Crystal; System; Method; Remark; Result
Ga-Zn-O in the amorphous phase (Ga:Zn at. ratio 1:1); "O vacancy (charge +1; the missing O was bonded to 2 Ga and 1 Zn; nearest metals Ga at 1.8 Å, Ga at 1.9 Å, Zn at 2.6 Å, Ga at 3.5 Å and Ga at 3.8 Å)"; HSE06 on r2SCAN geometries; "not checked against measurements; a learned potential made the glass; this form is never the stable one in HSE06"; "standard deviation of the whole ESR pattern from In, Ga and H hyperfine splittings 56.3 mT; standard deviation of the whole ESR pattern from In, Ga and H hyperfine splittings (without the nucleus that adds most) 26.5 mT; participation ratio of the spin (as a share of a cell of about 160 atoms) 0.043"
bare alpha-Al2O3 (0001); "C atom (in C2H5; bonded to 2 H and C, and to Al of the surface) of reacted ZnEt2 (split into C2H5Zn (on O) and C2H5 (on Al)), coverage 0.73 per nm²"; HSE06 ΔSCF on r2SCAN+rVV10 geometries; "its lab check passed, but had no case like this; other products may be lower"; core-level C 1s binding energy (from the vacuum level of the adsorbate-free surface, calibrated to one measured line) 287.79 eV
atomic Cl adsorbed on W(110), with half a layer of O in threefold hollows (2×1); coverage 0.88 per nm²; RPBE; -; shortest bond from adsorbate Cl to surface W 2.50 Å
substitutional W on Cu sites at the θ-CuAl2 (101)[010] symmetric tilt boundary; 4.34 solute atoms per nm²; PBEsol + Landauer transport; "the same calculation in r2SCAN missed its lab check on pure metals' clean boundaries; a lower structure of the clean boundary exists; the solute changed the boundary's structure; may not be converged"; "specific resistance added to the clean boundary's 1.58 fΩ m²; specific resistance 2.22 fΩ m²; mean electron reflection probability 69.2 %; Landauer conductance per area 0.3116 ×10¹⁵ S/m²"
a-In–Ga–Zn–O with cation ratio In:Ga:Zn = 1:3:2; "O atom (bonded to 3 Ga; 3.85 Å from the defect) at interstitial H (charge +1; as a hydroxyl; nearest metals Ga at 2.5 Å, In at 2.6 Å, Zn at 2.7 Å, Ga at 2.9 Å and Ga at 3.3 Å)"; HSE06 on r2SCAN geometries; "such values missed their lab check; a learned potential made the glass"; quadrupole coupling C_Q of ¹⁷O 5.97 MHz
nickel–zirconium neutral-atom pair in isolation; lowest electronic state found, relative to the separate atoms; scalar-relativistic ωB97M-V; not checked against measurements; "interaction energy (0.25 Å apart) 11327.6 eV; interaction energy (0.3 Å apart) 7328.1 eV; interaction energy (0.35 Å apart) 4888.7 eV; interaction energy (0.4 Å apart) 3408.8 eV; interaction energy (0.45 Å apart) 2431.9 eV; interaction energy (0.5 Å apart) 1772.9 eV"
CH3C(O)CHCCH2* decomposition to CH3CO* + CH2CCH* on an Si-terminated IrSi(011) slab with axes labelled so that b < a < c; -; RPBE//rev-vdW-DF2; not checked against measurements; reaction energy (each species adsorbed separately) 0.41 eV
the gas-phase dissociative ionization e⁻ + AlHCl2 → AlCl2 + H⁺ + 2 e⁻; -; CCSD(T)//ωB97X-D3(BJ); not checked against measurements; thermochemical threshold energy at 0 K 17.19 eV
a-SiOₓ (x = 1.5, Si44O66 model); reaction Si-O + HF → Si-F + H-O of one molecule with one Si-O bond, mean over 3 typical bonds; r2SCAN+rVV10; "this method missed its lab check on reaction energies; the glass is a bond-switching model"; reaction energy (from the free gas and the empty glass, negative if favourable) 0.22 eV
an isolated pair of neutral Mo and Re atoms; lowest electronic state found, head-on collision, by centre-of-mass energy; scalar-relativistic Hartree-Fock; "not checked against measurements; lacks spin-orbit coupling, which matters here"; "distance of closest approach (at 10 eV) 1.671 Å; distance of closest approach (at 30 eV) 1.413 Å; distance of closest approach (at 100 eV) 1.164 Å"
L12 Al3Sc(111) / 4 atomic planes of bcc Ta(110) / L12 Al3Sc(111) junction; listed from the bottom up, matched at 4:15:4 surface cells, strained by up to 4%, each crystal's close-packed rows turned from the last one's by 22° then 22°, the two leads aligned; r2SCAN; an idealized interface; "interlayer spacing (between the Ta and the upper Al3Sc) 2.40 Å; shortest Ta-Al distance (between the Ta and the upper Al3Sc) 2.62 Å; shortest Ta-Sc distance (between the Ta and the upper Al3Sc) 2.73 Å"
amorphous In-Ga-Zn oxide (In:Ga:Zn = 1:2:1); "In atom (neighbours O at 2.06, 2.11, 2.21, 2.22, 2.26 and 2.42 Å; nearest metal Ga at 3.09 Å; 4.48 Å from the defect) at an O vacancy (charge +1; the missing O was bonded to 1 In and 2 Ga; nearest metals Ga at 1.7 Å, In at 1.8 Å, Ga at 2.8 Å, Zn at 3.3 Å and Ga at 3.4 Å)"; HSE06 on r2SCAN geometries; "not checked against measurements; a learned potential made the glass; this method's Ga and In couplings were 30 to 70% too small in two measured radicals; the isotropic part lacks core polarization; this form is never the stable one in HSE06"; "isotropic ¹¹⁵In hyperfine coupling 33.9 MHz; principal ¹¹⁵In hyperfine value (smallest in size) 33.2 MHz; principal ¹¹⁵In hyperfine value (middle in size) 33.6 MHz; principal ¹¹⁵In hyperfine value (largest in size) 34.8 MHz"